Simulation summary

Formula, Space group, Case, Functional, Remark, me* [m₀]
Pb2GaNbO6, "P4/mmm, #123", -, PBEsol, doubtful, 0.41
YScIn2N4, "Fmmm, #69", uniaxially strained by +3% along [010], LDA, -, 0.18
Ni3SO6, "R3, #146", -, PBEsol, -, 1.81
ordered Ge0.5Si0.5O2, "P21/c, #14", uniaxially strained by -1.5% along [001], PBEsol, -, 0.36